First-principles data

r2SCAN+SOC run on SeS2 (selenium disulfide) [No. 1] finished: undoped thermopower at 900 K with ∇T along the direction of best electrical conduction = -653 uV/K, Seebeck coeff. (intrinsic, 2nd most conductive direction, 900 K) = 186 uV/K, undoped Seebeck coefficient along the third-best conducting direction at 900 K = 49 uV/K
r2SCAN run on GaPOS3 [No. 1] (remark: signs depend on the cell's orientation) finished: piezoelectric constant d21 = -1.8 pC/N, piezoelectric constant d22 = 0.2 pC/N, piezoelectric constant d23 = 1.2 pC/N, piezoelectric constant d24 = -1.8 pC/N, piezoelectric constant d25 = 1.1 pC/N, piezoelectric constant d26 = 2.0 pC/N
r2SCAN+rVV10 run on CaAgTaS4 [No. 63], calculated at 300 K finished: frequency at 50% cumulative lattice thermal conductivity for 100 nm grains = 43 cm-1, frequency at 90% cumulative lattice thermal conductivity for 100 nm grains = 168 cm-1
HSE06+SOC run on CsNbN2 [No. 227], conduction-band electrons finished: maximum S²σ/τ at 300 K = 5.2 ×10¹⁰ W/(m K² s), maximum S²σ/τ at 600 K = 20 ×10¹⁰ W/(m K² s), maximum S²σ/τ at 900 K = 45 ×10¹⁰ W/(m K² s)
r2SCAN run on Y3CuGeSe7 [No. 173], calculated at 600 K finished: upper cut-off frequency enclosing 50% of the integrated spectral thermal conductivity κ(ω) = 32 cm-1, upper cut-off frequency enclosing 90% of the integrated spectral thermal conductivity κ(ω) = 101 cm-1
r2SCAN+U run on Y2CoGeO6 [No. 14], calculated at 300 K finished: phononic part of the thermal conductivity = 6.4 W m⁻¹ K⁻¹, monoisotopic lattice thermal conductivity = 6.4 W m⁻¹ K⁻¹, lattice thermal conductivity at a crystallite size of 100 nm = 4.4 W m⁻¹ K⁻¹, lattice contribution to the thermal diffusivity = 2.2 mm²/s, isochoric heat capacity per unit volume = 2.91 MJ/(m³ K), heat-capacity-weighted anharmonic phonon linewidth as a percentage of frequency = 2.1
r2SCAN run on LiNd2HO3 [Immm] finished: mean LO phonon frequency ω_LO = 68 meV
r2SCAN run on YMoN3 [No. 40] finished: c_v at 298 K = 0.406 J g⁻¹ K⁻¹
r2SCAN+rVV10 run on Ca2GaSbSe5 [Cmc21], at 300 K finished: upper cut-off frequency enclosing 50% of the integrated spectral thermal conductivity κ(ω) = 40 cm-1, upper cut-off frequency enclosing 90% of the integrated spectral thermal conductivity κ(ω) = 127 cm-1
r2SCAN run on BaLu2O4 [Pnma], at 600 K finished: median speed of heat-carrying phonons along the highest-κ direction = 2.0 km/s, median heat-carrier lifetime in the most thermally conductive direction = 3.5 ps
r2SCAN+SOC run on Ag(C4H4N2)(NO2) [No. 15], holes in the valence band finished: thermopower S with 1e+18 carriers/cm³ at 900 K = 779 uV/K, thermopower S with 1e+19 carriers/cm³ at 900 K = 582 uV/K, thermopower S with 1e+20 carriers/cm³ at 900 K = 384 uV/K, thermopower S with 1e+21 carriers/cm³ at 900 K = 189 uV/K
r2SCAN run on K2ZnGe2O6 [No. 20], calculated at 300 K finished: median free path of the heat carriers = 3.2 nm, median heat-carrier speed = 1.9 km/s, median lifetime of the phonons responsible for heat conduction = 1.8 ps
r2SCAN+U run on KCr(SO4)2 (chromium potassium sulfate) [No. 147] finished: 1D u_rms(K) at 0 K = 0.068 Å, 1D u_rms(Cr) at 0 K = 0.039 Å, 1D u_rms(S) at 0 K = 0.041 Å, 1D u_rms(O) at 0 K = 0.062 Å
r2SCAN and r2SCAN+rVV10 run on Sr2CaTe3 [No. 71] finished: wavenumber of the highest-lying longitudinal polar phonon = 198 cm-1
r2SCAN+rVV10 run on Cs2Sn3Sb2S10 [No. 14] finished: 1D u_rms(Cs) at 298 K = 0.166 Å, 1D u_rms(Sn) at 298 K = 0.125 Å, 1D u_rms(Sb) at 298 K = 0.133 Å, 1D u_rms(S) at 298 K = 0.137 Å
r2SCAN run on YNi6Si4 [No. 187] finished: intraband plasma frequency Ω_p = 3.5 eV, rms Fermi velocity √⟨v_F²⟩ = 0.34 ×10⁶ m/s, electron–phonon coupling-weighted log-average phonon energy ħω_log = 23 meV, ħω̄_2 = 28 meV, λ⟨ω²⟩ = 240 meV², phonon energy at 50% of the integrated e-ph coupling strength λ = 22 meV